DFT results

Ca₄SeSF₄ (space group Cmmm, No. 65) was studied in HSE06, where its average distance d_avg from S to the 20 nearest atoms equals 3.442 Å.